First-principles data

cubic Cs$_{2}$TlIrF$_{6}$ in Fm-3m
functional: HSE06
calculated E$_{g}$: 4.19 eV

orthorhombic NaPt$_{3}$AlGe in Imm2
functional: r2SCAN, from the optical spectrum
ω$_{p}$,intra: 3.16 eV

rhombohedral lanthanum orthoferrite in R-3c
functional: r2SCAN+U
electron effective mass: 17.45 m0

orthorhombic Zr$_{8}$Ti$_{2}$Sb$_{7}$ in Pnnm
functional: r2SCAN
density: 7.55 g/cc
decomposition energy (negative if stable): 12 meV/atom
E$_{coh}$: 5.05 eV/atom
total DOS at the Fermi energy: 0.60 per eV per atom

monoclinic KFeSe$_{2}$ in C2/c
functional: r2SCAN
density: 3.73 g/cc
decomposition energy (negative if stable): -56 meV/atom
E$_{coh}$: 3.57 eV/atom

rhombohedral KBaSCl in R3m
functional: the Bethe-Salpeter equation (on r2SCAN's bands)
E$_{b}$^BSE (lowest singlet exciton): 0.662 eV
energy separation from S$_{1}$ to the first bright excitonic state: 0.000 meV
total oscillator strength of the lowest bright exciton: 0.12 per nm³
exciton singlet–triplet splitting: 61.0 meV

hexagonal ZrCo$_{3}$B$_{2}$ in P6/mmm
functional: r2SCAN
solar absorption efficiency of a flat surface: 39 %
plasmonic quality factor −ε$_{1}$/ε$_{2}$ at 633 nm: 0.23
reflectivity R(λ = 633 nm): 61 %
633 nm reflectivity contrast between light polarizations: 6 points
ratio of the two largest principal plasma energies (smaller/larger): 0.43

trigonal ZnHfN$_{2}$ in P3m1, temperature: 300
functional: Boltzmann equation in PET-MAD, on a structure that the potential relaxed and DFT didn't
orientationally averaged κ$_{ph}$ at T = 300 K from the BTE with MLIP force constants: 10.73 W/(m K)
κ$_{L}$ along the highest-κ$_{L}$ direction (BTE, MLIP, 300 K): 11.43 W/(m K)
MLIP-BTE phonon thermal conductivity at 300 K, minimised over all directions: 9.33 W/(m K)
κ$_{ph}$ anisotropy ratio (max/min, 300 K, MLFF + BTE): 1.23
average isotopically pure lattice thermal conductivity at 300 K (BTE, machine-learning potential): 10.89 W/(m K)
mean relative phonon linewidth at 300 K (BTE, machine-learning potential): 2.9 %

RbCl5 in Fmm2
functional: r2SCAN+rVV10
calculated E$_{g}$: 2.40 eV

orthorhombic distrontium stannate in Cmce
functional: r2SCAN, averaged at 300 K
⟨m$_{h}$*⟩: 6.16 m0

Sr2TiNbO5S in P4mm
functional: r2SCAN
energy width ΔE of the transparent range above the lowest plasmon resonance: 1.71 eV
hyperbolic bandwidth: 0.00 eV
C*$_{ab}$: 13
L*: 36
color coordinate a*: 2
b* (yellowness/blueness): -13

orthorhombic Y$_{3}$BiO$_{4}$Cl$_{4}$ in Pmm2
functional: r2SCAN+rVV10
formation enthalpy: -3.01 eV/atom

tetragonal Li$_{2}$MgSnTe$_{4}$ in I-4
functional: r2SCAN+rVV10
calculated Kane energy at the minimum direct band gap: 1.70 eV
calculated offset of the absorption edge above E$_{g}$: 0.31 eV

trigonal Na$_{2}$LiBr$_{3}$ in P-3m1
functional: r2SCAN, quasi-harmonic to first order
mean linear thermal expansion coefficient at 300 K from r2SCAN: 47.6 10⁻⁶/K
r2SCAN Grüneisen parameter γ at 300 K: 2.01

tetragonal ZrPS in P4/nmm
functional: r2SCAN
net magnetic moment μ: 0.00 μB/atom

rhombohedral lead scandium antimonate in R3
functional: r2SCAN
density: 8.36 g/cc
decomposition energy (negative if stable): 21 meV/atom
E$_{coh}$: 4.98 eV/atom